First-principles data

Crystal	Space group	Case	Functional	Remark	Result
amorphous ternary oxide containing indium and gallium in a mole ratio of 1 to 1	-	O atom (bonded to 3 In and 1 Ga; 3.17 Å from the defect) at an O vacancy holding one H (charge +1; as H on metal; the missing O was bonded to 2 In and 2 Ga; nearest metals Ga at 1.6 Å, In at 2.2 Å, In at 2.3 Å, Ga at 2.6 Å and Ga at 3.6 Å)	HSE06 on r²SCAN geometries	such values missed their lab check; a learned potential made the glass	nuclear quadrupole coupling constant C_Q of ¹⁷O 2.00 MHz
hydroxylated α-Al2O3(0001), with 15.3 bridging OH per nm²	-	recoil ejection of Al from the surface, kick along the outward normal to the Al atom, which has 6 Al-O bonds to the surface and lies 1.76 Å below the highest atom, 1.37 nm² cell at 0 K	r²SCAN molecular dynamics	not checked against measurements	estimated residual outward kinetic energy of Al(OH)3 after escape, for a recoil energy of 8.557 eV 0.52 eV; estimated residual outward kinetic energy of Al(OH)3 after escape, for a recoil energy of 11.47 eV 1.73 eV; estimated residual outward kinetic energy of Al(OH)3 after escape, for a recoil energy of 19.12 eV 4.58 eV; estimated residual outward kinetic energy of Al(OH)3 after escape, for a recoil energy of 24.63 eV 6.52 eV
clean bixbyite-type In2O3(111) surface	-	band of the In-O stretch of O bonded to In and Mo (2 modes per cell) at the reacting site after the step MoO2Cl2 → MoO2Cl* + Cl*, 1.8 nm² surface cell	r²SCAN+rVV10	other bonds also changed, which the equation doesn't show; noisy force constants; the product may have lower forms	k_∥ (Cartesian, interatomic, along the bond) 1.5 eV/Å²
interstitial O near the interface of SiO2 on the polar faces of 4H-SiC (model 3)	-	4.6 Å into the 4H-SiC from interface 1, the Si face, (0001), of 4H-SiC against SiO2, bonded to 1 C + 1 Si at charge 0, bonded to 3 Si at charge -2	HISS	one site in one model; shallow levels aren't counted	stable charge state at the VBM of 4H-SiC 0.00 e; stable charge state for E_F at the 4H-SiC conduction band minimum -2 e
GaN(10-10), with one F on each top Ga and one H on each top N, after adsorbing 8.1 HF per nm²	-	0.99 nm² cell	r²SCAN+rVV10	a rebuilt layer, which a real surface needn't reach	highest occupied energy level in the top half of the slab with respect to vacuum -8.55 eV; lowest empty level of the top half of the slab, measured from vacuum -5.54 eV
P diffusion into the Pd(111) surface	-	P coverage 1.7 × 10¹⁴ cm⁻², on-surface → subsurface (to 2.15 Å depth), lowest-energy site for each	r²SCAN+rVV10 on rescaled rev-vdW-DF2 geometries	not checked against measurements	overall electronic energy barrier (w/o ZPVE) 1.06 eV
amorphous In-Ga-Zn-O (In:Ga:Zn = 3:2:1)	-	Zn atom (neighbours O at 1.93, 1.97 and 2.03 Å; H at 1.64 Å; nearest metal Zn at 3.12 Å; 1.64 Å from the defect) at an O vacancy holding one H (charge +1; as H on metal; the missing O was bonded to 1 In, 1 Ga and 1 Zn; nearest metals Ga at 1.8 Å, Zn at 1.9 Å, In at 2.3 Å, Ga at 3.2 Å and Ga at 3.5 Å)	HSE06 ΔSCF on r²SCAN geometries	not checked against measurements; a learned potential made the glass; without the cell's charged background, about 0.2 eV higher per unit of positive charge	core-electron binding energy shift ΔCEBE of Zn 2p from the Zn mean in the defect-free film 0.49 eV
wurtzite aluminum nitride	P6_3mc	Li_Al-Zn_Al complex, charge q = -1, electron spin 1, symmetry ≈ Cs	PBEsol on HSE06 geometries	-	net spin magnetization summed over all Al sites 0.04 electrons; net spin magnetization summed over all Li sites 0.06 electrons; net spin magnetization summed over all N sites 1.86 electrons; net spin magnetization summed over all Zn sites 0.04 electrons
O monovacancy next to 2 Al substituted for 2 Hf near the interface of amorphous SiO2 capped with amorphous HfO2	-	1.2 Å deep in a-HfO2, measured from interface 1	hybrid DFT (HSE06)	one site in one model	total spin magnetisation in charge state +2 0.00 Bohr magnetons
Ni2Si	Pnma	Cu on Si's site, rich limits set by the pure elements or spontaneous vacancies, ignoring other compounds	optB86b-vdW on r²SCAN geometries	not checked against measurements	solution energy of Cu under Ni-rich conditions, relative to bulk Cu -0.31 eV; solution energy of Cu under Si-rich conditions, relative to bulk Cu 1.30 eV
amorphous In-Ga oxide (In:Ga = 2:1)	-	O atom (neighbours In at 2.00 Å (which has 5 O), In at 2.09 Å (5 O), In at 2.13 Å (6 O)), defect-free, quenched sample 7, 1 eV broadening, energy scale calibrated to ZnO's measured peak	r²SCAN with half a core hole	not checked against measurements; a learned potential made the glass	O K-edge XANES peak height (absolute cross section, peak 1 of 2) 0.89 Mb; σ_abs at O K-edge peak 2 of 2 0.90 Mb
cubic rhodium	Fm-3m	cleavage fracture on a (111) plane decorated with Ca_Rh substitutional defects, Ca areal density 4.0 nm⁻², i.e. 1 per 4 in-plane primitive cells, uncharged cell, interlayer spacing 2.19 Å at the cut	PBEsol on rescaled r²SCAN geometries	not checked against measurements; may be of another magnetic state	W_sep(with Ca) − W_sep(pure) per Ca atom for rigid cleavage -0.90 eV; ideal cleavage strength (rigid separation, estimated at the opening where the r2SCAN stress peaks) 31.4 GPa; peak traction change Δσ_max/σ_max,0 relative to the pure crystal (estimated at the r²SCAN peak opening) -17.1 %
cubic IrAl	Pm-3m	sodium diffusion via vacancies, substituting for Al, as a complex with a vacant Al site	optB86b-vdW on r²SCAN geometries	not checked against measurements; may not be converged with the cell's size	binding energy of the solute–vacancy pair (positive values mean binding) -0.29 eV
gaseous SiH2ClOC(CH3)(O)	-	-	ωB97X-D3(BJ)	-	permanent dipole moment 1.88 D
m-zirconia	-	C_O-Ga_Zr complex, lowest formation energy configuration for each q	hybrid DFT (HSE06)	the supercell may bias an open shell's anisotropy; not checked against measurements	thermodynamic transition level ε(+2/+1) relative to the valence band maximum at a hydrostatic volumetric strain of -1.5% 3.156 eV; thermodynamic transition level ε(+2/+1) relative to the valence band maximum at a hydrostatic volumetric strain of +1.5% 3.240 eV; CTL (+2/+1) referenced to the valence band edge, -2% in-plane biaxial strain on (001) 3.252 eV; CTL (+2/+1) referenced to the valence band edge, +2% in-plane biaxial strain on (001) 3.188 eV; Fermi level above E_V at which the stable charge state changes between +2 and +1, at -1% strain under uniaxial stress along [100] 3.221 eV; Fermi level above E_V at which the stable charge state changes between +2 and +1, at +1% strain under uniaxial stress along [100] 3.161 eV
TiO2 (anatase, 16 f.u.) with Ti partially replaced by 1 Al and 1 V	-	most favorable arrangement found, cell and ions relaxed, space group Pm, axes referred to ideal anatase, a ≤ b	DFT-LDA	the same calculation in r2SCAN+rVV10 missed its lab check; the cell is polar, so this may be a frozen ferroelectric's response	frequency of the soft mode polarized along a 253 cm^-1; soft-mode wavenumber along b 206 cm^-1; wavenumber of the soft transverse optical phonon polarised along c 327 cm^-1; Δε_soft/ε_ion along a 0.49; soft-mode dielectric strength normalised to the sum over all polar phonons (E ∥ b) 0.13; fraction of the c-axis ionic permittivity due to the soft mode 0.18
H-terminated Ge(100)-(2×1) (one H per dimer atom)	-	band of the bend of GeH bonded to three Ge (6 modes per cell) at the reacting site before the step Ge-H* + MoO2Cl2 → Ge-MoO2Cl* + HCl, 1.3 nm² surface cell	rev-vdW-DF2	not checked against measurements	IR intensity per cell with the field normal to the surface 0.8 km/mol
cubic silicon carbide	F-43m	strained along the (111) plane normal, no lateral cell relaxation	DFT (PBEsol)	-	true tensile stress at 1.2% strain 6.39 GPa; true tensile stress at 3% strain 15.3 GPa; true tensile stress at 6% strain 28.0 GPa; true tensile stress at 9% strain 38.0 GPa; true tensile stress at 12% strain 44.7 GPa; true tensile stress at 15% strain 47.4 GPa
tetragonal TiTaN2	I4_1/amd	Nb_Ti center, ordered phase of the alloy	RPBE on r²SCAN geometries	not checked against measurements	heat of solution of niobium (references: bulk Nb and bulk Ti) 1.67 eV
TaSi2	P6222	dissolved Sb, rich limits set by the pure elements or spontaneous vacancies, ignoring other compounds	RPBE on r²SCAN geometries	the same calculation in r2SCAN missed its lab check	equilibrium E_a for Si-vacancy-assisted diffusion from the ground-state site, Ta-rich 1.65 eV; equilibrium activation energy Q for diffusion via Si vacancies in the Si-rich limit, measured from its lowest-energy site 2.32 eV
Ir(111) (clean surface)	-	ordered monolayer of the thiol C2H6S (R-SH → RS* + ½ H2, R = ethyl), 4.49 molecules/nm², 2 per cell	rev-vdW-DF2	not checked against measurements	work function of the unfunctionalized surface 5.79 eV
pristine hexagonal La2O3(0001)	-	band of the C-H stretch of CH3 bonded to N (the highest in wavenumber of 3 such; one mode per cell) at the reacting site after the step SiMe3(NMe2) → SiMe3* + NMe2*, 1.2 nm² surface cell	DFT (PBEsol)	not checked against measurements; the product may have lower forms	IR intensity per cell with the field normal to the surface 19 km/mol
rhombohedral indium gallium zinc oxide	R3m	Sb_Zn center, ordered cell, 1 × 10²⁰ defects per cm³, each with charge +2 and 1 unpaired spin, no phonon scattering by free carriers	r²SCAN + T-matrix and Boltzmann transport	this method missed its lab check on dopants that give free carriers; the defect's scattering is probably a little low; leaves out scattering by the defect's spin or reorientation; the real, disordered material conducts heat much less well	κ_lat perpendicular to c at 300 K 14.1 W/(m K); phonon thermal conductivity parallel to the c-axis at T = 300 K 9.19 W/(m K)
AlN in the flat-layer P6_3/mmc-type hexagonal structure (planarity imposed), with Ga on 4.17% and Lu on 4.17% of cation sites	-	zero external stress, random alloy modelled by one Al44Ga2Lu2N48 SQS	DFT (r2SCAN)	not checked against measurements	relative energy (wurtzite phase = 0) 237.2 meV per formula unit